First-principles data

Task: estimate the r2SCAN result for Ti$_{2}$SbS in R3m, #160.
Answer: absolute value of the nuclear quadrupole coupling constant of sulfur 1.43 MHz and frequency of the uppermost S NQR line 0.714 MHz

Q: What does r2SCAN give for GaAu$_{3}$Sr in P6$_{3}$/mmc, #194?
A: The absolute value of the nuclear quadrupole coupling constant of gallium is 11.6 MHz and the frequency of the uppermost Ga NQR line is 5.80 MHz.

Task: estimate the r2SCAN result for NbTaLi$_{2}$S$_{4}$ in P-6m2, #187.
Answer: absolute value of the nuclear quadrupole coupling constant of tantalum 518 MHz, frequency of the uppermost Ta NQR line 111 MHz, zz component of the Nb electric-field-gradient tensor in its principal axis system -3.03 ×10²¹ V/m², asymmetry parameter of the electric field gradient at Nb 0.00, absolute value of the nuclear quadrupole coupling constant of niobium 23.5 MHz and frequency of the uppermost Nb NQR line 3.91 MHz

Q: What does r2SCAN give for TaBaKO$_{4}$ in I4mm, #107?
A: The absolute value of the nuclear quadrupole coupling constant of barium is 19.5 MHz, the frequency of the uppermost Ba NQR line is 9.76 MHz, the zz component of the Ta electric-field-gradient tensor in its principal axis system is -29.2 ×10²¹ V/m², the asymmetry parameter of the electric field gradient at Ta is 0.00, the absolute value of the nuclear quadrupole coupling constant of tantalum is 2236 MHz and the frequency of the uppermost Ta NQR line is 479 MHz.

Q: What does r2SCAN give for Y3Mg2Ir3Zn in Amm2?
A: The absolute value of the nuclear quadrupole coupling constant of zinc is 7.20 MHz and the frequency of the uppermost Zn NQR line is 2.01 MHz.

Task: estimate the r2SCAN+U+rVV10 result for Cu3Zn(OH)6Cl2 in P-3m1.
Answer: absolute value of the nuclear quadrupole coupling constant of chlorine 6.85 MHz and frequency of the uppermost Cl NQR line 3.42 MHz

Task: estimate the r2SCAN+rVV10 result for K$_{2}$RbSbBr$_{8}$ in P-1, #2.
Answer: absolute value of the nuclear quadrupole coupling constant of potassium 2.19 MHz, frequency of the uppermost K NQR line 1.19 MHz, zz component of the Sb electric-field-gradient tensor in its principal axis system -6.80 ×10²¹ V/m², asymmetry parameter of the electric field gradient at Sb 0.99, absolute value of the nuclear quadrupole coupling constant of antimony 89.2 MHz and frequency of the uppermost Sb NQR line 23.6 MHz

Task: estimate the r2SCAN+rVV10 result for C6H7N3OS in P-1.
Answer: absolute value of the nuclear quadrupole coupling constant of sulfur 34.1 MHz and frequency of the uppermost S NQR line 18.5 MHz

Task: estimate the r2SCAN result for Ga$_{3}$Ru$_{2}$La in Cmcm, #63.
Answer: absolute value of the nuclear quadrupole coupling constant of ruthenium 89.7 MHz and frequency of the uppermost Ru NQR line 25.9 MHz

Q: What does r2SCAN+U give for CrK$_{2}$CsO$_{4}$ in I-42m, #121?
A: The absolute value of the nuclear quadrupole coupling constant of potassium is 5.90 MHz, the frequency of the uppermost K NQR line is 2.95 MHz, the zz component of the Cr electric-field-gradient tensor in its principal axis system is -8.29 ×10²¹ V/m², the asymmetry parameter of the electric field gradient at Cr is 0.00, the absolute value of the nuclear quadrupole coupling constant of chromium is 30.1 MHz and the frequency of the uppermost Cr NQR line is 15.0 MHz.

Task: estimate the r2SCAN+rVV10 result for NpKCl$_{6}$ in R-3, #148.
Answer: absolute value of the nuclear quadrupole coupling constant of chlorine 12.1 MHz and frequency of the uppermost Cl NQR line 6.35 MHz

Task: estimate the r2SCAN result for AlSrF$_{6}$ in R-3m, #166.
Answer: absolute value of the nuclear quadrupole coupling constant of aluminum 1.53 MHz, frequency of the uppermost Al NQR line 0.459 MHz, zz component of the F electric-field-gradient tensor in its principal axis system -5.73 ×10²¹ V/m² and asymmetry parameter of the electric field gradient at F 0.36